LiLa₂LuSi₂O₈F₂ in P2₁
functional: PBE0
net magnetic moment: 0.00 μB per atom

ZrTa₃N₆ in P2₁/m
functional: DFT-r2SCAN
net magnetic moment: 0.00 μB per atom

NdMo₆O₂S₆ in R-3
functional: DFT-r2SCAN
remark: 4f moments left out
net magnetic moment: 0.00 μB per atom

Be4Si3BC3N in P3m1
functional: DFT-r2SCAN
net magnetic moment: 0.00 μB per atom

BiAs in R3
functional: r2SCAN+rVV10
net magnetic moment: 0.00 μB per atom

NdTa₃O₉ in P2₁/m
functional: DFT-r2SCAN
remark: 4f moments left out
net magnetic moment: 0.00 μB per atom

RbCa₂Mo₂ReO₁₂ in C2/c
functional: DFT-r2SCAN
net magnetic moment: 0.00 μB per atom

Li2AlNbO4 in P63/mmc
functional: DFT-r2SCAN
net magnetic moment: 0.00 μB per atom

CoSn4 in Ccce
functional: DFT-r2SCAN
remark: the magnetic order is undecided
net magnetic moment: 0.00 μB per atom

GeMoS2Cl4 in P312
functional: r2SCAN+rVV10
net magnetic moment: 0.00 μB per atom

NiZr₇Te₁₄ in P-3
functional: DFT-r2SCAN
remark: the magnetic order is undecided
net magnetic moment: 0.03 μB per atom

CsDyTe₄ in P4/nbm
functional: r2SCAN+rVV10
remark: 4f moments left out
net magnetic moment: 0.00 μB per atom

Ba₃NTe in Pm-3m
functional: DFT-r2SCAN
net magnetic moment: 0.00 μB per atom

Ga2GeO5 in Pbam
functional: DFT-HSE06
net magnetic moment: 0.00 μB per atom

Pt₃Sn₂ in Ibam
functional: DFT-r2SCAN
net magnetic moment: 0.00 μB per atom

Ta₅Ni₁₃Pd₂ in I4/mmm
functional: DFT-r2SCAN
net magnetic moment: 0.00 μB per atom

Cu2NiTcO4 in P-1
functional: r2SCAN+U
net magnetic moment: 0.00 μB per atom

Ge₂ClF₃ in P2₁3
functional: DFT-r2SCAN
net magnetic moment: 0.00 μB per atom

NaZr₈Al₂Sn₄N₄ in Pm
functional: DFT-r2SCAN
net magnetic moment: 0.00 μB per atom

Cs₆Ag₃BiTa₂Te₁₂ in Fddd
functional: r2SCAN+rVV10
net magnetic moment: 0.00 μB per atom

Pt₈Ag₁₄F in R-3m
functional: DFT-r2SCAN
net magnetic moment: 0.00 μB per atom

WOs₃Ir₃ in P6₃/m
functional: DFT-r2SCAN
net magnetic moment: 0.00 μB per atom

Ta₄VC₅ in I4/m
functional: revTPSS
net magnetic moment: 0.00 μB per atom

Ca2Cu6Pt7AuO24 in P-1
functional: r2SCAN+U
remark: the magnetic order is undecided
net magnetic moment: 0.07 μB per atom